Computed values

We ran RPBE on IrCuAl2 (space group No. 123) and found that its density of states within about 0.2 eV of the Fermi level is 0.282 states/eV per atom and its mean Fermi velocity is 6.607 10⁵ m/s.
When Ba2HfTe4 (space group No. 139) is calculated with WC (remark: doubtful), the density of states within about 0.2 eV of the Fermi level is 0.086 states/eV per atom.
We ran GGA-PBE on ZrWTe8 (space group No. 89) (+2% biaxial strain in the (110) plane, other dimensions held) and found that its density of states within about 0.2 eV of the Fermi level is 0.299 states/eV per atom.
We ran GGA-PBE on ordered Sn0.875Ge0.125 (space group No. 215) and found that its density of states within about 0.2 eV of the Fermi level is 0.092 states/eV per atom.